DFT results

| Compound | Space group | System | Method | Remark | Result | expt. |
|---|---|---|---|---|---|---|
| HgZn3S3Se | P3m1 | - | r2SCAN | without LO-TO splitting | top zone-centre optical mode 336 cm⁻¹ | - |
| Ge3Si7 | R3m | +1.5% biaxial strain in the (0001) plane | PBE | - | strain along the (0001) plane normal -0.536 % | - |
| BaO6PbSn2 | #38 | ε_biax = -1% in the (001) plane | PBEsol | without LO-TO splitting | top zone-centre optical mode 724 cm⁻¹ | - |
| Br3In6N | #225 | with the lattice vectors of Li6NBr3 | PBE+D4 | - | electronic density of states near the Fermi level (within about 0.2 eV) 0.543 states/eV per atom | - |
| 4H-carborundum | #186 | - | r2SCAN | - | reciprocal of the direction-averaged inverse hole effective mass 0.586 m_0 | hole mass 1 m_e (4H, 300 K) |
| CoIr3O12Rb6 | #148 | - | PBE+U | - | maximum local spin moment 0.870 μB | - |
| Hf2NbO6 | #164 | ε_biax = -1.5% in the (0001) plane | r2SCAN | - | electronic density of states near the Fermi level (within about 0.2 eV) 0.610 states/eV per atom; strain energy 4.441 meV per atom; average in-plane stress (σxx + σyy)/2 (tensile > 0) -4.875 GPa | - |
| MoO6Sr2Ti | #87 | -4.5% uniaxial strain parallel to [100] | PBE | - | electronic density of states near the Fermi level (within about 0.2 eV) 0.341 states/eV per atom; strain energy 19.00 meV per atom; uniaxial stress (tension positive) -10.63 GPa; degree of spin polarisation around EF 6.97 % | - |
| CoFe2MnNi8 | #12 | +2% uniaxial strain parallel to [100] | SevenNet-0 (machine-learned potential) | - | strain energy 2.279 meV per atom; uniaxial stress (tension positive) 3.299 GPa | - |
| ordered Ga1.5Al0.5BN3 | #8 | - | PBEsol | - | V/N 9.3 Å³ per atom | - |
| Mn2PAs | Pmn21 | - | MACE-MPA-0 (machine-learned potential) | - | bulk elastic modulus 115 GPa | - |
| GeMgO3Zn | #156 | with the lattice vectors of MgCdZnO3 | SevenNet-0 (machine-learned potential) | - | lowest q = 0 optical phonon frequency ν_opt (minus sign if imaginary) -110.8 cm⁻¹ | - |
| zinc silicon nitride | #156 | - | r2SCAN | - | reciprocal of the direction-averaged inverse hole effective mass 0.728 m_0 | - |
| C6HfSi5 | #156 | - | GFN1-xTB (tight binding) | - | bulk elastic modulus 176 GPa | - |
| BaIn2O5Sr | #9 | +1.5% uniaxial strain parallel to [100] | r2SCAN | doubtful | reciprocal of the direction-averaged inverse hole effective mass 0.712 m_0 | - |
| Ba2TiSnO6 | P4/mmm | - | LAK | - | calculated smallest direct gap 3.466 eV | - |
| FeNi2Pt | #225 | - | MACE-MPA-0 (machine-learned potential) | - | lowest q = 0 optical phonon frequency ν_opt (minus sign if imaginary) 135.2 cm⁻¹ | - |
| Ca3Pb | #221 | +0.8% uniaxial strain parallel to [001] | PBE | doubtful | electronic density of states near the Fermi level (within about 0.2 eV) 0.304 states/eV per atom | - |
| O7Pb3V2 | #139 | - | MACE-MPA-0 (machine-learned potential) | - | lowest q = 0 optical phonon frequency ν_opt (minus sign if imaginary) -82.56 cm⁻¹ | - |
| Pb6SnS7 | R-3 | - | PBE | doubtful: the gap is so narrow that the bands may be crossed or inverted | calculated smallest direct gap 0.112 eV | - |
| YSc2AlN4 | C2/m | +2% biaxial strain in the (100) plane, other dimensions held | PBE | - | calculated energy gap 0.51 eV | - |
| ordered AlP0.125As0.875 | #6 | - | PBE | - | formation enthalpy -0.50 eV/atom | - |
| FeLi2Ni3O8 | #166 | ε_biax = +0.75% in the (0001) plane | LDA | - | strain along the (0001) plane normal -0.563 % | - |
| ordered In0.25Ga0.75Sb0.75As0.25 | #156 | - | r2SCAN | - | elastic constant C44 25.35 GPa; VRH Poisson's ratio 0.261; Vickers hardness predicted by an empirical model 4.585 GPa; vL (polycrystal) 4.124 km/s; aggregate shear-wave velocity VS 2.345 km/s; Debye temperature ΘD from the average sound velocity 253.4 K | - |